{"formula": "Cu₃MgO₄", "sg": "Pm", "xc": "PET-OMat-S (machine-learned potential)", "lowest zone-centre optic mode frequency (negative when imaginary) [cm-1]": 58.33}